Q: What does transition-state theory on r²SCAN+rVV10 give for the etch step (*O)3SiH + HF(g) + H2O(g) → (*O)3SiF + H2(g) + H2O(g) (HF replacing H, with H2O as the proton's relay) on hydroxylated (101) face of α-cristobalite (SiO2) bearing 4.9 Q³ silanols per nm² (1.63 nm² cell) (remark: this method missed its lab check on barriers)?
A: The log10 of the rate constant of crossing the barrier in s⁻¹ (from the adsorbed state, 25 °C) is -9.2, the log10 of the rate constant of crossing the barrier in s⁻¹ (from the adsorbed state, 250 °C) is -0.4 and the log10 of the rate constant of crossing the barrier in s⁻¹ (from the adsorbed state, 600 °C) is 4.2.

Q: What does r²SCAN with HSE06 band edges give for the Mo_{i} defect in FeSi-type ruthenium monosilicide (in the growth that favours it most, with chemical potentials relative to the elements of -0.06 eV for Mo) (remark: an unsure finite-size correction; a lower state may be missing; not checked against measurements)?
A: The formation energy with Fermi level at valence band top (charge +3) is 5.86 eV, the formation energy with Fermi level at valence band top (charge +2) is 6.10 eV and the formation energy with Fermi level in mid gap is 6.84 eV.

Q: What does HSE06 hybrid DFT give for oxygen vacancy near the a-Al2O3/a-In3GaZn2O8 interface (0.6 Å into the amorphous In3GaZn2O8 from interface 2, total charge 0, reaction: the O vacancy + H2 → 2 H on its cations) (remark: one path at one site in one model; an end point may not be fully relaxed; not checked against measurements)?
A: The energy of the initial state relative to the neutral site alone and H2 in the gas is 0.62 eV and the energy of the transition state relative to the neutral site alone and H2 in the gas is 1.23 eV.

Task: estimate the DD-PBE0 on HSE06 geometries result for a vacancy of Ge next to a vacancy of Si in zinc-blende SiGe [F-43m] (an ordered alloy, charge -2, spin 1, about Cs symmetry, nucleus: Si with 4 Ge at 2.40 to 2.42 Å, 8.06 Å from the atom with the most spin, mean of 2 alike) (remark: the isotropic part lacks core polarization).
Answer: isotropic ²⁹Si hyperfine coupling a -6.33 MHz and axial ²⁹Si hyperfine coupling b (A∥ = a + 2b) -1.06 MHz